First-principles data

Q: What does HSE06 give for a P dopant on an O site (next to 4 Gd) in pyrochlore gadolinium titanate (1 in 28)?
A: The calculated HOMO-LUMO gap is 1.571 eV, the total spin moment ms of the cell is 57 μ_B and the largest local magnetic moment (spin contribution) is 6.891 μ_B.

Q: What does PBEsol give for a substitutional Li dopant (site 1 of 2) in germanium-III (1 in 48)?
A: The calculated HOMO-LUMO gap is 0.000 eV.

Q: What does r2SCAN0 give for neutral antisite Ga on the Al sublattice (site 2 of 2) in ordered Ga0.25Al0.75As [I-42m] (32-atom cell)?
A: The calculated HOMO-LUMO gap is 2.873 eV.

Task: estimate the HISS result for Cr substituting for Cu in CuI2O6 [P21] (1 in 4).
Answer: calculated HOMO-LUMO gap 0.944 eV, total spin moment ms of the cell 5 μ_B and largest local magnetic moment (spin contribution) 2.615 μ_B